DFT results

amorphous In-Zn mixed oxide with a molar In-to-Zn ratio of 2:1, In atom (bonded to 5 O; 3.99 Å from the defect) at an O vacancy with one H 3.8 Å away (charge -1; as H on metal; the missing O was bonded to 3 In and 1 Zn; the metals nearest to the vacant site are Zn at 1.8 Å, In at 1.8 Å, In at 2.2 Å, Zn at 2.9 Å and In at 3.2 Å)
functional: LAK on r²SCAN geometries
remark: such values missed their lab check, which had only other elements; a learned potential made the glass; it may ionize in a larger cell; metals trap two of the electrons, and in HSE06 such forms are almost never as stable as charge +1
¹¹⁵In nuclear quadrupole coupling constant (C_Q): -147 MHz

non-crystalline In–Ga–Zn oxide with [In]:[Ga]:[Zn] = 1:4:1, In atom (neighbours O at 2.09, 2.11, 2.15, 2.23 and 2.25 Å; nearest metal Zn at 3.19 Å; 4.91 Å from the defect) at an O vacancy holding one H (charge 0; as H on metal; the missing O was bonded to 1 In and 2 Ga; nearest metals Ga at 1.7 Å, Ga at 1.9 Å, In at 2.4 Å, Ga at 3.4 Å and Zn at 3.5 Å)
functional: LAK on r²SCAN geometries
remark: a learned potential made the glass; it may ionize in a larger cell; this form is never the stable one in HSE06
integrated s spin density within the atom's PAW sphere: 0.007 electrons
p-orbital spin population in the atom's PAW sphere: 0.002 electrons
d-projected spin population within the atomic PAW sphere: 0.002 electrons

reaction MoH2Cp2* + H* → MoH2(Cp)* + CpH* on Mo(111)
functional: harmonic transition-state theory on rev-vdW-DF2
remark: this method missed its lab check on barriers; the saddle is only one stage's, and another may be higher; the barrier may be far too high, as the path may not begin at the reactant's lowest pose; DFT didn't follow the whole path
log10 of the reverse rate constant in s⁻¹ at 300 °C, per site at unit coverages: 0.0

amorphous In-Ga-Zn oxide (In:Ga:Zn = 10:1:1), O atom (neighbours In at 2.05 Å (which has 6 O), In at 2.10 Å (5 O), In at 2.10 Å (5 O); 2.07 Å from the defect) at an O vacancy (charge +2; the missing O was bonded to 3 In; nearest metals In at 1.8 Å, In at 2.4 Å, In at 2.5 Å, In at 3.2 Å and In at 3.3 Å), 1 eV broadening, energy scale calibrated to ZnO's measured peak
functional: r²SCAN with a full core hole
remark: not checked against measurements; a learned potential made the glass
O K-edge XAS peak cross-section (1st of 6 peaks): 0.85 Mb
O K-edge XANES peak height (absolute cross section, 2nd of 6 peaks): 0.82 Mb
O K-edge XANES intensity at the top of peak 3 of 6 (as a cross section): 0.56 Mb
O K-edge XAS peak cross-section (peak 4 of 6): 0.54 Mb
O K-edge XAS peak cross-section (peak 5 of 6): 0.54 Mb
O K-edge XAS peak cross-section (peak 6 of 6): 0.54 Mb

clean GaN(10-10) surface, surface Ga atom (bonded to 3 N, and to F of the adsorbate; 0.2 Å above the adsorbate-free surface's top heavy atom; one of 3 alike) beside reacted NF3 (split into N2 (with N from the slab, on Ga) and 3 × F (on Ga)), coverage 1.01 per nm²
functional: r²SCAN ΔSCF on r²SCAN+rVV10 geometries
remark: its lab check passed, but had no case like this; other products may be lower
Ga 2p3/2 CLS relative to the substrate component: 0.83 eV
initial-state component of the Ga 2p3/2 binding energy shift with respect to the substrate line: 0.28 eV
Ga 2p3/2 core-level shift from the substrate line (final-state part only): 0.55 eV

hydroxylated m-HfO2(001) at a bridging OH coverage of 7.6 nm⁻², surface O atom (bonded to H and 2 Hf, and to Hf of the adsorbate; level with the adsorbate-free surface's top heavy atom) beside the adsorbed product of the step O-Hf(C5H5)(NMe2)2* + H2O → O-Hf(C5H5)(NMe2)(OH)* + HNMe2 (earlier: HfCp(NMe2)3 binds at O-H and loses NMe2 as HNMe2), coverage 0.95 per nm²
functional: r²SCAN on r²SCAN+rVV10 geometries
remark: the product may have lower forms
ground-state Bader charge of O: -1.31 e
net Bader charge of the core-ionized oxygen atom, core-hole charge included: -0.86 e

amorphous InGaZnO4 generated with a cooling rate of 3 K/ps, Zn atom (bonded to 3 O; to 4 O without the defect; 1.52 Å from the defect) at an O vacancy (charge 0; the missing O was bonded to 1 In, 1 Ga and 1 Zn; nearest metals Zn at 1.5 Å, In at 1.6 Å, Ga at 2.6 Å, Ga at 3.3 Å and In at 3.7 Å)
functional: r²SCAN
remark: such values missed their lab check; a learned potential made the glass
QCC C_Q for Zn-67: 25.9 MHz
quadrupolar asymmetry parameter ηQ: 0.31

amorphous In-Ga oxide (In:Ga = 1:5), O atom (neighbours Ga at 1.84 Å (which has 4 O), Ga at 1.85 Å (4 O), Ga at 1.97 Å (5 O)), defect-free, quenched sample 1, 1 eV broadening, energy scale calibrated to ZnO's measured peak
functional: LAK with a full core hole on r²SCAN geometries
remark: such values missed their lab check; a learned potential made the glass
oxygen K-edge XAS onset (0.25 Mb cross-section threshold): 532.85 eV
center of gravity of the O K-edge absorption from 528 to 548 eV: 538.95 eV
energy position of peak 1 of 2 in the O K-edge X-ray absorption near-edge structure: 535.1 eV
O K-edge absorption peak energy (2nd of 2 peaks): 540.1 eV

H at an interstitial site in amorphous In-Ga-Zn oxide (In:Ga:Zn = 1:2:1 at. ratio), 171-atom sample no. 2
functional: r²SCAN + transition-state theory
remark: a learned potential made the glass; the activation energy is too high, to judge by measurements
common logarithm of the pre-exponential diffusion constant D₀ in cm² s⁻¹, charge state +1, 100 to 400 °C: -1.9

N diffusion along the coincidence interface of Cu(111) with O-terminated α-quartz SiO2(0001), matched at 4:1 surface cells, rotated by 0°, SiO2 strained by 2.8% and 2.8%
functional: RPBE
remark: the same calculation in r2SCAN missed its lab check; an idealized interface; some host atoms leave their sites in the lowest form
energy of the segregated solute minus that at its most stable site in bulk Cu: -0.34 eV

the aqueous cleavage of the P-O bond of PO(OH)2-OSi(OH)3 (a cluster model of phosphosilicate glass) by HF, 3 further explicit waters, etchant at 1 mol/L, associative path
functional: ωB97M-V/SMD//B3LYP-D4
remark: this method missed its lab check
ΔG‡ at 25 °C (maximum rise in G from the reactants or any prior minimum): 119.3 kJ mol⁻¹
lg(k/s⁻¹) per bond from Eyring theory at 25 °C and c(etchant) = 1 mol/L: -8.1

HfZrO4 (Pc), Sr on Hf's site next to Y on Hf's site, polar orthorhombic phase, Hf and Zr in alternate (001) planes, charge 0, spin 1/2, about C1 symmetry, nucleus: Zr with 7 O at 2.06 to 2.23 Å, 2.13 Å from the atom with the most spin
functional: PBEsol on HSE06 geometries
remark: a lower, rearranged state exists; the isotropic part lacks core polarization
b(⁹¹Zr) (axial hf coupling, A∥ = a + 2b): -0.27 MHz

reaction Rh(acac)(cod)* → Rh(cod)* + acac* on Rh(111) precovered with 5.1 O per nm², 1.57 nm² cell, acac: acetylacetonate, cod: 1,5-cyclooctadiene
functional: RPBE//rev-vdW-DF2
remark: DFT didn't follow the whole path; the clean surface's value is doubtful
change in transition-state energy from the clean surface, with both energies relative to the gas: 1.10 eV

cubic Y2O3, silicon–fluorine complex (Si_{Y}–F_{O}), charge +2, C1 symmetry, local vibrational mode: the 3rd highest of 4, mainly a stretch of O-Si
functional: r²SCAN
remark: its lab check passed, but had no case like this
harmonic frequency: 762 1/cm
wavenumber ν̃ in the harmonic approximation (Si-30 replacing Si-28 on the defect's Si site): 753 1/cm
harmonic wavenumber after ¹⁶O → ¹⁸O isotopic substitution of one oxygen atom 1.69 Å from the defect's silicon: 742 1/cm

interstitial H near the interface of HfO2 on In-terminated InAs(001), 6.2 Å into the InAs from interface 1, the upper cation-terminated (001) face of InAs against HfO2, bonded to 1 As at charge +1, bonded to 1 In at charge -1
functional: HSE06
remark: one site in one model; its depth differs with its charge; this method missed its lab check
spacing of the (q/q−1) and (q+1/q) charge transition levels, U_eff = ε(q/q−1) − ε(q+1/q), at q = 0: -0.61 eV

β-Ga2O3, silver on the gallium site (Ag_{Ga}), charge +1, spin 1/2, on the Ga site with 6 O at a mean 2.00 Å, about C1 symmetry, nucleus: Ga with 6 O at 1.91 to 2.13 Å, 1.95 Å from the atom with the most spin
functional: DD-PBE0 on HSE06 geometries
CQ(⁶⁹Ga): 8.39 MHz
local spin population from Voronoi analysis: -0.002 electrons

gas-phase reaction of the precursor Pt(CH3)2(cod) with the co-reactant GeH4, giving PtH(GeH3)(CH3)2(cod) by oxidative addition, cod: 1,5-cyclooctadiene
functional: ωB97M-V//ωB97X-D3(BJ)
Eckart tunneling correction factor for the highest transition state at 100 °C: 1
Eckart tunneling correction factor for the highest transition state at 200 °C: 1
Eckart tunneling correction factor for the highest transition state at 300 °C: 1
Eckart tunneling correction factor for the highest transition state at 400 °C: 1

Sn(CH3)2(OH)-OSn(OH)2CH3 cluster (model of a Sn-oxo resist) undergoing Sn-O bond cleavage by OH⁻ in aqueous solution, 3 further explicit waters, etchant at 1 mol/L, hydrolysis
functional: ωB97M-V/SMD//B3LYP-D4
remark: this method missed its lab check; no saddle was found, so a constrained structure stands in for it; includes the metal's uptake of water; the metal may hold too few waters; forms with a further bridge, which can be much lower, were left out
classical barrier height for Sn–O bond rupture relative to separated reactants: -93.9 kJ mol⁻¹

bare wurtzite ZnO(10-10), ordered monolayer of the carboxylic acid C12H24O3 (R-COOH → RCOO* + H*, R = 11-hydroxyundecyl, H* on a surface anion)
functional: BEEF-vdW on rev-vdW-DF2 geometries
remark: not checked against measurements; a small difference, which magnifies errors
energy change per molecule added on taking the packing density from 2.98 to 3.98 per nm² (negative if energy is released): -1.4 eV
energy change per molecule added on taking the packing density from 3.98 to 4.47 per nm² (negative if energy is released): -3.4 eV

gas-phase dissociative ionization e⁻ + CoCp(PMe3) → CoCp⁺ + PMe3 + 2 e⁻
functional: ωB97M-V//ωB97X-D3(BJ)
remark: not checked against measurements
thermochemical threshold at 0 K: 8.59 eV

gaseous VH(OEt)3⁻, triplet, anion of: triethoxohydridovanadium
functional: ωB97X-D3(BJ)
ZPE: 5.861 eV

SiH3-SiH3 silicon cluster model with its Si-Si bond oxidized by Cl2 in aqueous solution, 3 further explicit waters, etchant at 1 mol/L, one-step oxidation
functional: LC-ωPBE-D3(BJ)/SMD//B3LYP-D4
remark: this method missed its lab check; the change with temperature is unreliable
lg(k/s⁻¹) per bond from Eyring theory at 80 °C and c(etchant) = 1 mol/L: -4.6

NiAl intermetallic (Pm-3m), randomly placed Zr atoms on Al sites, 6.1 per 100 lattice sites, or 12% of the Al sites, atoms at rest, averaged over directions
functional: PBEsol + Kubo-Greenwood
residual resistivity ρ0: 49.4 μΩ·cm
ratio of residual resistivity ρ0 to defect content: 8.1 μΩ cm per % of sites

amorphous In-Zn oxide (In:Zn = 1:2), O atom (bonded to 1 In and 3 Zn; 3.56 Å from the defect) at an O vacancy holding one H (charge +1; as H on metal; the missing O was bonded to 4 Zn; nearest metals Zn at 1.9 Å, Zn at 1.9 Å, Zn at 2.0 Å, Zn at 2.5 Å and Zn at 3.5 Å)
functional: HSE06 on r²SCAN geometries
remark: such values missed their lab check; a learned potential made the glass
C_Q(¹⁷O): -1.56 MHz